Simulation summary

SiMe3(NHSiMe3) adsorbed on β-Si3N4(0001) with 6.0 F and 6.0 NH per nm², undissociated, 0.67 molecules/nm²
functional: HSE06-D3//r²SCAN+rVV10
remark: not checked against measurements
adsorption energy (negative if bound): -0.67 eV

Zr(NMe2)4 adsorbed on TiN(111), with a full layer of O in the places of the next N, undissociated, 0.68 molecules/nm²
functional: rev-vdW-DF2
remark: not checked against measurements; partly dissociated, with a bond stretched by over 18%; an idealized termination; at best metastable, as a reacted form is lower in r2SCAN+rVV10; a bond of the surface opens
adsorption energy (negative if bound): -2.08 eV

amorphous SiO2 with 4.1 OH per nm², reaction O-[C4H12NSi]* + Mo(NtBu)2(NMe2)2 → O-Mo(NtBu)2(NMe2)* + [C4H12NSi]NMe2 (Mo(NtBu)2(NMe2)2 = bis(tert-butylimido)bis(dimethylamido)molybdenum) at a full inhibitor layer of bis(dimethylamino)dimethylsilane (bound by SiMe2(NMe2)2 + H* → SiC4H12N* + C2H7N; 2.1 per nm²), less one molecule per cell,, 1.45 nm² cell, gas at 10 Pa
functional: transition-state theory on HSE06-D3(BJ)//r²SCAN+rVV10
remark: not checked against measurements; one patch of a glass that a learned potential made; the reference layer relaxed to a lower form; the slab has a lower form; with estimated vibrations
log10 of the rate constant of the reaction from the adsorbed state in s⁻¹ (250 °C): -9.4

PdAl2 [#225], DFT-r2SCAN optimised crystal structure
functional: PBEsol + Boltzmann transport with a constant mean free path
remark: not checked against measurements
transverse orbital magnetoresistance Δρ/ρ (averaged over three axes, with field times mean free path at 100 T nm): 0.46 %
transverse orbital magnetoresistance Δρ/ρ (averaged over three axes, with field times mean free path at 1000 T nm): 16 %
longitudinal orbital magnetoresistance Δρ/ρ (averaged over three axes, with field times mean free path at 100 T nm): 0.28 %
longitudinal orbital magnetoresistance Δρ/ρ (averaged over three axes, with field times mean free path at 1000 T nm): 8.9 %

amorphous phase of In-Ga-Zn-O with 10:1:1 cation stoichiometry, In atom (neighbours O at 2.15, 2.16, 2.18, 2.22 and 2.61 Å; H at 1.90 Å; nearest metal In at 3.06 Å; 1.9 Å from the defect) at an O vacancy holding one H (charge +1; as H on metal; the missing O was bonded to 3 In; nearest metals In at 2.1 Å, In at 2.3 Å, In at 2.4 Å, In at 2.9 Å and Zn at 3.2 Å)
functional: r²SCAN ΔSCF
remark: not checked against measurements; a learned potential made the glass; without the cell's charged background, about 0.2 eV higher per unit of positive charge
core-level In 3d binding-energy shift (relative to its element's mean in the defect-free film): 0.64 eV

bare Mo(110) surface, butylphosphonic acid adsorbed, in-plane cell area 1.12 nm²
functional: transition-state theory on r²SCAN+rVV10
Arrhenius activation energy of molecular desorption (250 °C): 2.01 eV
log10 of the prefactor of molecular desorption in s⁻¹ (250 °C): 19.0
log10 of the rate constant of molecular desorption in s⁻¹ (150 °C): -4.9
log10 of the rate constant of molecular desorption in s⁻¹ (250 °C): -0.3
log10 of the rate constant of molecular desorption in s⁻¹ (350 °C): 2.8
log10 of the rate constant of molecular desorption in s⁻¹ (450 °C): 5.0

GaAs (F-43m) with Cd replacing 3.7% of the Ga atoms (8.1×10²⁰ cm⁻³), periodically repeated neutral dopants, lattice constants fixed at the undoped r2SCAN values, no SOC
functional: r²SCAN
remark: not checked against measurements
number of free holes per dopant: 1

an extra Ru atom in amorphous Si4O5N2, charge +1, mean over cells' lowest sites
functional: r²SCAN
remark: a learned potential made the glass
Bader charge of Ru: 0.61 e
net spin moment: 3 μB

single gas-phase pair of neutral Ge and Mo atoms, b = 0 trajectory on the lowest electronic state found, as a function of relative translational energy
functional: scalar-relativistic ωB97M-V
remark: not checked against measurements
distance of closest approach (at 1 eV): 1.868 Å
distance of closest approach (at 3 eV): 1.766 Å
distance of closest approach (at 10 eV): 1.587 Å
distance of closest approach (at 30 eV): 1.368 Å
distance of closest approach (at 100 eV): 1.094 Å
distance of closest approach (at 300 eV): 0.846 Å

aqueous Si-Si bond oxidation reaction SiH(SiH3)F-SiH3 + H2O2 (cluster model of silicon), 3 extra explicit H2O, [etchant] = 1 M, multistep oxidation pathway
functional: ωB97M-V/SMD//B3LYP-D4
remark: this method missed its lab check
electronic energy of the reactant complex relative to the separated reactants: -33.5 kJ/mol
electronic energy of the first transition state relative to the separated reactants (Si-O forms and H transfer): -7.0 kJ/mol
electronic energy of the intermediate relative to the separated reactants (adduct): -7.1 kJ/mol
electronic energy of the second transition state relative to the separated reactants (Si-O forms, Si-Si breaks, O-O breaks and H transfer): 18.5 kJ/mol
electronic energy of the product complex relative to the separated reactants: -564.8 kJ/mol

bare W(110) surface, Mo(CO)6 adsorbed on a full inhibitor layer of 1-hexyne (bound by BuCCH → C6H9* + ½ H2; 5.4 per nm²), less one molecule per cell,, 1.48 nm² periodic slab, gas held at 10 Pa
functional: transition-state theory on rev-vdW-DF2//r²SCAN+rVV10
remark: not checked against measurements; its electronic state is in doubt; with estimated vibrations
log10 of the equilibrium fractional coverage by the intact molecule, ignoring reactions (250 °C): -10.1

m-ZrO2, germanium atom occupying a zirconium lattice site (Ge_Zr), charge +1, spin 1/2, about C1 symmetry, nucleus: Ge with 6 O at 1.85 to 2.18 Å, part of the defect, 2.88 Å from the atom with the most spin
functional: HSE
quadrupole coupling eQVzz/h of ⁷³Ge: -23.0 MHz
field-gradient asymmetry η: 0.06
net spin on the atom (in its Voronoi cell): -0.003 electrons
net p spin on the atom (in its PAW sphere): -0.002 electrons
net d spin on the atom (in its PAW sphere): -0.001 electrons